DFT results

ωB97M-V/SMD//B3LYP-D4 gives the third transition state in the aqueous cleavage of the Al-O bond of Al(OH)2(H2O)-OSi(OH)3 (a cluster model of a silicate of Al) by HCl (3 further explicit waters, etchant at 1 mol/L, its parts already together, a path on which the metal first binds the new group; at this point: Al-O breaks) a Wiberg bond index of the Al–O bond to the leaving group of 0.16, a charge of the central Al in Knizia's intrinsic atomic orbital scheme of 1.38 e and an intrinsic atomic orbital (IAO) charge of the departing oxygen of -0.87 e.